Computed values

silicon carbide [F-43m], Si-site In at the 90° C-core Shockley partial, Burgers vector 1/6⟨112⟩, line along ⟨110⟩, glide plane (111), core structure: glide set, with the double-period reconstruction, one defect per 12.3 Å of line by DFT-r2SCAN (remark: this method missed its lab check in Si) -> binding energy to the dislocation (positive if they attract, charge -1) 1.19 eV, binding energy to the dislocation (positive if they attract, charge 0) 1.34 eV